Calculated properties

We ran PBEsol on Hf2GaZn3 (space group R-3m, no. 166) and found that its density of electronic states g(E) within roughly 0.2 eV on either side of the Fermi level is 0.811 states/eV per atom, its Voigt–Reuss–Hill shear modulus is 77.38 GPa, its isotropic Young's modulus in the Voigt–Reuss–Hill (VRH) scheme is 193.2 GPa, its elastic constant C11 is 233.0 GPa, its elastic constant C12 is 79.00 GPa and its elastic constant C13 is 77.13 GPa.
We ran MS0 on Mg3La3Zn2Al (space group P-62m, no. 189) and found that its density of electronic states g(E) within roughly 0.2 eV on either side of the Fermi level is 0.711 states/eV per atom.
When Ni2CuAl (space group P4/mmm) is calculated with LDA, the density of electronic states g(E) within roughly 0.2 eV on either side of the Fermi level is 0.252 states/eV per atom, the Voigt–Reuss–Hill shear modulus is 94.60 GPa, the isotropic Young's modulus in the Voigt–Reuss–Hill (VRH) scheme is 246.2 GPa, the elastic constant C11 is 297.2 GPa, the elastic constant C12 is 141.2 GPa and the elastic constant C13 is 180.5 GPa.
We ran WC on WMo8 (space group I4/mmm, no. 139) (+3.6% biaxial strain parallel to (100)) and found that its density of electronic states g(E) within roughly 0.2 eV on either side of the Fermi level is 0.662 states/eV per atom.
When Mg3Sc4Rh (space group P4/mmm, no. 123) is calculated with r²SCAN+rVV10 (remark: doubtful: the average over energy may be far from the value at the Fermi level itself, and can even change the other way), the density of electronic states g(E) within roughly 0.2 eV on either side of the Fermi level is 0.809 states/eV per atom.
We ran r2SCAN on HfAg2 (space group P6/mmm, no. 191) and found that its density of electronic states g(E) within roughly 0.2 eV on either side of the Fermi level is 0.584 states/eV per atom, its mean Fermi velocity ⟨vF⟩ is 5.585 10⁵ m/s, its isotropically averaged Drude plasma energy is 5.369 eV, its unscreened plasma energy in the basal plane is 4.833 eV, its c-axis Drude plasma frequency is 6.305 eV and its (ρλ)_avg over directions is 10.83 10⁻¹⁶ Ω m².
When WN (space group P-62m, no. 189) is calculated with PBEsol, the density of electronic states g(E) within roughly 0.2 eV on either side of the Fermi level is 0.812 states/eV per atom, the isotropically averaged Drude plasma energy is 5.268 eV, the unscreened plasma energy in the basal plane is 5.210 eV, the c-axis Drude plasma frequency is 5.381 eV, the (ρλ)_avg over directions is 7.257 10⁻¹⁶ Ω m² and the (ρλ)_ab is 8.093 10⁻¹⁶ Ω m².
We ran vdW-DF3-opt2 on Au5Si (space group P-62m) and found that its density of electronic states g(E) within roughly 0.2 eV on either side of the Fermi level is 0.346 states/eV per atom.
We ran r²SCAN+SOC on W5Mo (space group P-3m1, no. 164) (lattice fixed to that of Ta5Mo) and found that its density of electronic states g(E) within roughly 0.2 eV on either side of the Fermi level is 0.452 states/eV per atom.
We ran r2SCAN on NbTiGe (space group I4/mmm) and found that its density of electronic states g(E) within roughly 0.2 eV on either side of the Fermi level is 0.582 states/eV per atom, its isotropically averaged Drude plasma energy is 3.841 eV, its unscreened plasma energy in the basal plane is 4.352 eV, its c-axis Drude plasma frequency is 2.525 eV, its (ρλ)_avg over directions is 14.45 10⁻¹⁶ Ω m² and its (ρλ)_ab is 11.27 10⁻¹⁶ Ω m².
We ran OFR2 on Pt3Cd2Cu (space group P-3m1, no. 164) (lattice fixed to that of Pt3Ag2Cu) and found that its density of electronic states g(E) within roughly 0.2 eV on either side of the Fermi level is 0.497 states/eV per atom.
When CuSn5 (space group Cmmm, no. 65) is calculated with AM05, the density of electronic states g(E) within roughly 0.2 eV on either side of the Fermi level is 0.485 states/eV per atom.
When Cr3W5 (space group Im-3m) is calculated with r²SCAN+rVV10, the density of electronic states g(E) within roughly 0.2 eV on either side of the Fermi level is 0.483 states/eV per atom.
When Ta2WTiC2 (space group Pm, no. 6) is calculated with HSE06, the density of electronic states g(E) within roughly 0.2 eV on either side of the Fermi level is 0.212 states/eV per atom.
When LaPt2Al (space group R-3m, no. 166) is calculated with PBEsol, the density of electronic states g(E) within roughly 0.2 eV on either side of the Fermi level is 0.499 states/eV per atom, the mean Fermi velocity ⟨vF⟩ is 5.542 10⁵ m/s, the Voigt–Reuss–Hill shear modulus is 37.91 GPa, the isotropic Young's modulus in the Voigt–Reuss–Hill (VRH) scheme is 102.1 GPa, the elastic constant C11 is 186.8 GPa and the elastic constant C12 is 86.72 GPa.
When NbMnRuIr (space group F-43m, no. 216) (+0.5% biaxial strain parallel to (111)) is calculated with HSE12s, the density of electronic states g(E) within roughly 0.2 eV on either side of the Fermi level is 0.109 states/eV per atom, the electron spin polarization in an energy window around EF is -1.56 %, the max. atomic spin moment ms is 4.418 Bohr magnetons, the elastic strain energy is 1.076 meV atom⁻¹ and the average in-plane stress (tensile positive) is 2.322 GPa.